Task: estimate the DFT-PBEsol result for SmSeF in R-3m.
Answer: formation enthalpy -2.5 eV atom⁻¹

Q: What does PET-MAD-S 1.6 (machine-learned potential) give for HfZr₃Ti₃Mg in P3m1?
A: The formation enthalpy is 0.1 eV atom⁻¹.